Crystal & Symmetry & System & Method & Result \\
\hline
monoclinic Y2TaNbO8 & P2, No. 3 & - & SevenNet-0 (machine-learned potential) & arithmetic mean of the Voigt and Reuss shear moduli 59.07 GPa; Hill Young's modulus E_H 153.5 GPa \\
monoclinic MgZnSi2N4 & Pc, No. 7 & +2% biaxial strain in the (001) plane & PET-MAD-S 1.6+D3(BJ) (machine-learned potential) & energy difference ΔE with respect to the unstrained lattice 8.868 meV per atom; half-trace of the in-plane stress tensor (compression negative) 6.882 GPa \\
Sn2Cd2Se3Te & P4/mmm & - & DFT (LDA) & density of states within about 0.2 eV of the Fermi energy 0.200 states/eV per atom; arithmetic mean of the Voigt and Reuss shear moduli 30.54 GPa; Hill Young's modulus E_H 78.91 GPa; elastic constant C11 139.5 GPa; elastic constant C12 27.95 GPa; elastic constant C13 24.75 GPa \\
orthorhombic Mo2Co3Ni3 & Pmmm, No. 47 & - & PET-OMat-S (machine-learned potential) & minimum optical phonon frequency ω_min at the Γ point (imaginary modes negative) 136.0 cm⁻¹ \\